Simulation summary

transition-state theory on PBEsol gives a single Ru adatom on Cu(100) with Cr in a quarter of its top layer (remark: not checked against measurements; a lower route may have been missed; a lower site may have been missed; functionals disagree on its spin; the added element's arrangement is assumed) a hopping rate per path in the easiest direction at 25 °C of 3.9e-11 s⁻¹, a hopping rate per path in the easiest direction at 100 °C of 1.7e-06 s⁻¹, a hopping rate per path in the easiest direction at 250 °C of 0.32 s⁻¹ and a hopping rate per path in the easiest direction at 400 °C of 270 s⁻¹. transition-state theory on r2SCAN+rVV10 gives a single Ru adatom on Ru(0001), with a full layer of H in fcc hollows (remark: this method missed its lab check on barriers; the adatom is metastable, as it's lower once it enters or rearranges the surface; it has partly or wholly broken a bond of the surface; functionals disagree on its spin) a hopping rate per path in the easiest direction at 25 °C of 1.6e+06 s⁻¹, a hopping rate per path in the easiest direction at 100 °C of 2.6e+07 s⁻¹, a hopping rate per path in the easiest direction at 250 °C of 6.5e+08 s⁻¹ and a hopping rate per path in the easiest direction at 400 °C of 3.8e+09 s⁻¹.